formula, space group, system, theory, result
W3Zn2CdIn6, No. 69, -, DFT (r2SCAN), formation energy 0.41 eV/atom
Ti2NbAu, No. 225, -, DFT-PBEsol, lowest optical phonon at the zone centre (negative if imaginary) 163.3 cm⁻¹; electrons' mean free path at 300 K 9.694 nm
Mg2CdZnO4, No. 115, -, SevenNet-0 (machine-learned potential), volume 13.4 Å³/atom
Pb4SO3, No. 6, -, rVV10, mean distance from O to its 4 nearest neighbours 2.523 Å; mean distance from S to its 4 nearest neighbours 2.686 Å
ScPt2Al, No. 194, -, hybrid DFT (HSE06), density of states within about 0.2 eV of the Fermi level 0.495 states/eV per atom
strontium thioaluminate, No. 97, +1.6% (110) biaxial strain, AK13, mean electronic relative permittivity 3.703; long-wavelength refractive index (mean over directions) 1.924
Cs2NaAlBr6, No. 225, -, r2SCAN+D3(BJ)-ATM, mean electron effective mass 0.37 m_e
ordered Sn0.25Si0.75, No. 187, at the lattice parameters of GeSi3, DFT (LDA), density of states within about 0.2 eV of the Fermi level 0.116 states/eV per atom
Mg9CdIn2, P-3m1, -, HISS, calculated band gap 0.00 eV
NiCu3Mg2, No. 164, -, OFR2, formation energy 0.17 eV/atom
ZnPbF6, No. 148, -, DFT-PBEsol, static dielectric constant 7.6
CaGa4, No. 139, at the lattice parameters of BaGa4, hybrid DFT (HSE06), calculated band gap 0.00 eV
Pd3Ir3GeSi2, No. 174, at the lattice parameters of Pd3Ni3GeSi2, DFT-PBEsol, density of states within about 0.2 eV of the Fermi level 0.598 states/eV per atom
CaMg2Cu4, No. 139, -, DFT (LDA), formation energy -0.07 eV/atom
EuOH, No. 166, "(0001) in-plane biaxial strain of -4.5%, no out-of-plane cell relaxation", DFT-PBEsol, lowest optical phonon at the zone centre (negative if imaginary) 100.1 cm⁻¹
CuNb2S5O, No. 1, +1.5% strain applied along the [010] axis, hybrid DFT (HSE06), calculated band gap 0.00 eV